[HSE06] BiAl(BO₃)₂ (R-3c): calculated minimum direct energy gap = 5.53 eV
[r2SCAN] Ru₂NbGe (112) (I4/mmm): electron work function = 4.3 eV